First-principles data

With r2SCAN + transition-state theory with a kT/h prefactor, we obtain for V_O near the SiO2/Si(001) interface, model 2 (1.4 Å into the amorphous SiO2 from interface 1, total charge 0, reaction: Si-Si + H2O → Si-OH + H-Si) (remark: one path at one site in one model; the reactants have a lower arrangement; not checked against measurements) a log10 of the ZPE-corrected forward rate constant in s⁻¹ at 125 °C of -2.8 and a log10 of the ZPE-corrected forward rate constant in s⁻¹ at 400 °C of 3.9.
Calculations on a regular Si-N bond near the interface of nitrided SiO2 on the polar faces of 4H-SiC (0.3 Å into the amorphous SiO2 from interface 1, the Si face, (0001), of 4H-SiC against nitrided SiO2, total charge 0, reaction: Si-N + H2 → Si-H + H-N) with HSE06 + transition-state theory with a kT/h prefactor (remark: one path at one site in one model; more than one step, with one saddle converged; not checked against measurements) yield a log10 of the ZPE-corrected forward rate constant in s⁻¹ at 125 °C of -12.3, a log10 of the ZPE-corrected forward rate constant in s⁻¹ at 400 °C of -1.8, a decadic logarithm of the ZPVE-corrected rate constant of the reverse reaction in s⁻¹ at 125 °C of -1.6 and a decadic logarithm of the ZPVE-corrected rate constant of the reverse reaction in s⁻¹ at 400 °C of 4.5.